{"compound": "YPd", "space_group": "No. 221", "method": "PET-MAD-S 1.6 (machine-learned potential)", "mean atomic volume [A^3/atom]": 21.5}